First-principles data

Crystal  Space group  System  Functional  Result
Cd2SeTe  Cm  (010) slab, thickness t = 11.1 Å  HSE06  calculated smallest direct gap 2.069 eV
Cu2Sb2Se5  -  sheet  r²SCAN+SOC  work function 5.59 eV
Ga2SeTe2  Cm  -  PET-OMat-S (machine-learned potential)  volume 31.2 Å³ per atom
La2Rh3PdGa4  C222  -  PBEsol  lattice constant c 10.27 Å